DFT results

Crystal, System, Functional, Remark, "Segregation energy at the most stable site, relative to a substitutional site in bulk Rh (negative = favorable segregation) [eV]"
Mn at the Σ3 (111)[1-10] symmetric tilt grain boundary in fcc Rh, one solute atom per 0.75 nm², DFT-PBEsol, the same calculation in r2SCAN missed its lab check, -0.06